First-principles data

PBEsol gives La$_2$Ni (space group C2/m) a B$_0$ of 35 GPa. PBEsol gives CsRb2Ag3BiSb (space group R3m) a B$_0$ of 19 GPa. PBEsol predicts that Y$_3$NiIn$_5$ (space group P-62m) has a B$_0$ of 77 GPa. Stillinger-Weber (force field) gives ordered Zn$_{0.375}$Hg$_{0.625}$Se$_{0.5}$Te$_{0.5}$ (space group Cm) a B$_0$ of 53 GPa. PET-OMat-S (machine-learned potential) gives Ni$_2$Cu$_4$Al (space group R3m) a B$_0$ of 147 GPa. HSE06 predicts that Li2CdSiTe4 (space group I-42m) has a B$_0$ of 29 GPa. PET-OMat-S (machine-learned potential) predicts that Mn2Al2SiGe (space group Imma) has a B$_0$ of 128 GPa. SG4 gives FrICl2 (space group R-3m) a B$_0$ of 9 GPa. MACE-MPA-0 (machine-learned potential) gives SrAs2S4 (space group P1) a B$_0$ of 18 GPa. PBEsol gives Mg2Cd2S3Se (space group Amm2) a B$_0$ of 57 GPa. PBEsol predicts that rock salt barium oxide (space group Fm-3m) has a B$_0$ of 78 GPa. Experiment gives BaO (Fm-3m) a bulk modulus of 70.7 GPa (298 K, adiabatic). MACE-MPA-0 (machine-learned potential) predicts that LaSm$_3$N$_4$ (space group Pm-3m) has a B$_0$ of 142 GPa. MACE-MPA-0 (machine-learned potential) gives NiRhCo$_8$Pt (space group Cm) a B$_0$ of 212 GPa. PET-MAD-S 1.6 (machine-learned potential) predicts that Hf5TiSi4 (space group P4/m) has a B$_0$ of 128 GPa. LDA gives Zn2SiGeP3Sb (space group P1) a B$_0$ of 82 GPa. HSE06 gives Ir$_4$BiAs$_3$S$_4$ (space group R3) a B$_0$ of 175 GPa. SevenNet-l3i5 (machine-learned potential) gives CoAg$_3$Cu$_4$ (space group R3m) a B$_0$ of 131 GPa. PET-OMAD-S (machine-learned potential) predicts that Cs2I3Br (space group Cm) has a B$_0$ of 8 GPa. PBEsol gives Mg2YAg (space group F-43m) a B$_0$ of 56 GPa. PBEsol gives Sr$_3$Pd$_2$Ge$_4$ (space group C2/m) a B$_0$ of 61 GPa. PBEsol gives B3AlNAsP2 (space group Pm) a B$_0$ of 153 GPa. SevenNet-0 (machine-learned potential) gives ordered Ba$_{0.5}$Sr$_{1.5}$MgSi$_2$O$_7$ (space group Cm) a B$_0$ of 82 GPa. MACE-MPA-0 (machine-learned potential) gives ordered LaCu$_2$As$_{0.5}$P$_{1.5}$ (space group Amm2) a B$_0$ of 90 GPa. PBEsol predicts that HfNb2Ge (space group Cmcm) has a B$_0$ of 167 GPa.